| formula | space group | system | functional | remark | P_min (q = 0), lowest principal value of the elastic dipole tensor P_ij (P > 0 for expansion) [eV] | intermediate principal elastic dipole component, charge 0 (sign convention: positive = expansive) [eV] | largest principal value of the elastic dipole tensor in charge state 0 (positive for lattice expansion) [eV] |
|---|---|---|---|---|---|---|---|
| monoclinic HfO2 | P21/c | La on Hf's site, in its lowest form at each charge | r2SCAN | the supercell may bias an open shell's anisotropy; not checked against measurements | 13.0 | 17.9 | 25.8 |